hexagonal HfCuGa (space group P6₃/mmc) was studied in DFT-r2SCAN (remark: metallic, and in good metals electrons carry most of the heat), where its bulk-to-shear modulus ratio equals 1.76, its compressional wave velocity equals 4.79 km s⁻¹, its shear wave velocity equals 2.72 km s⁻¹, its mean acoustic wave velocity equals 3.02 km s⁻¹, its Debye temperature equals 358 K and its minimum phonon thermal conductivity equals 0.90 W/mK.
tetragonal BaPdZnSb₂ (space group P4/nmm) was studied in r²SCAN+rVV10 (remark: metallic, and in good metals electrons carry most of the heat), where its bulk-to-shear modulus ratio equals 2.24, its compressional wave velocity equals 3.79 km s⁻¹, its shear wave velocity equals 2.01 km s⁻¹, its mean acoustic wave velocity equals 2.24 km s⁻¹, its Debye temperature equals 229 K and its minimum phonon thermal conductivity equals 0.51 W/mK.
orthorhombic EuDyCuS₃ (space group Pnma) was studied in DFT-r2SCAN, where its bulk-to-shear modulus ratio equals 1.66, its compressional wave velocity equals 4.23 km s⁻¹, its shear wave velocity equals 2.45 km s⁻¹, its mean acoustic wave velocity equals 2.72 km s⁻¹, its Debye temperature equals 292 K and its minimum phonon thermal conductivity equals 0.66 W/mK.
monoclinic KNaV₂O₆ (space group C2/c) was studied in DFT-r2SCAN, where its bulk-to-shear modulus ratio equals 1.83, its compressional wave velocity equals 4.82 km s⁻¹, its shear wave velocity equals 2.71 km s⁻¹, its mean acoustic wave velocity equals 3.01 km s⁻¹, its Debye temperature equals 365 K and its minimum phonon thermal conductivity equals 0.94 W/mK.